P_{N} in beta-Si₃N₄ in No. 176 (charge +1, spin 1/2, on the N site with 3 Si at a mean 1.73 Å, about C3h symmetry, nucleus: N with 3 Si at 1.71 to 1.74 Å, 2.99 Å from the atom with the most spin, mean of 6 alike) was studied in HSE (remark: this charge is never the stable one), where its ¹⁴N HFC principal value Aii (lowest in magnitude) equals 0.74 MHz, its ¹⁴N A-tensor eigenvalue of intermediate magnitude equals 0.78 MHz, its largest-magnitude principal value of the ¹⁴N hyperfine tensor equals 2.94 MHz and its core-polarization contribution to the ¹⁴N isotropic hyperfine coupling constant equals -0.55 MHz.
Within HSE, interstitial O near the interface of amorphous HfO2 on amorphous InGaZn4O7 (1.2 Å into the amorphous HfO2 from interface 1, bonded to 2 O at charge +2, bonded to 2 Hf + 1 Zn at charge -2) (remark: one site in one model; the defect moves or rebonds away from this site; its depth differs with its charge; this method missed its lab check) is found to have a U_eff = E(q+1) + E(q−1) − 2E(q) at q = +1 of -1.23 eV.